Calculated properties

Q: What does DFT (r2SCAN) give for ordered Sn0.5Si0.5O2 (I-4) (+1.5% biaxial strain in the (001) plane)?
A: The lowest optical phonon frequency at Γ (imaginary shown as negative) is 120.7 1/cm.

Q: What does DFT (r2SCAN) give for Ca4GeSe5 (I4)?
A: The lowest optical phonon frequency at Γ (imaginary shown as negative) is 50.87 1/cm.

Task: estimate the DFT (r2SCAN) result for ordered AlP0.6Sb0.4 (I-4m2).
Answer: calculated lowest direct band-gap energy E_dir 1.056 eV

Q: What does DFT (r2SCAN) give for Rb2TaSCl5 (I4mm)?
A: The lowest optical phonon frequency at Γ (imaginary shown as negative) is 17.93 1/cm.

Q: What does vdW-DF-cx give for SrPb2SnO (P4/mmm) (on the lattice of Ba2SrSnO) (remark: doubtful)?
A: The electronic DOS in a window of about ±0.2 eV centered on the Fermi energy is 0.272 states/eV per atom.

Task: estimate the r2SCAN+rVV10 result for AlB2-type YB2.
Answer: electronic DOS in a window of about ±0.4 eV centered on the Fermi energy 0.295 states/eV per atom

Q: What does HISS+SOC give for GaAl4N2P3 (I-4m2) (-0.8% biaxial strain in the (001) plane)?
A: The volume per atom is 15.4 Å³/atom.

Q: What does r2SCAN+D3(BJ)-ATM give for Ca2In2S5 (P-3m1) (remark: doubtful)?
A: The εs is 10.6.